First-principles data

| Crystal | Space group | Theory | Formation energy per atom [eV/atom] |
|---|---|---|---|
| MnIrCoGe | F-43m | TPSS | -0.3 |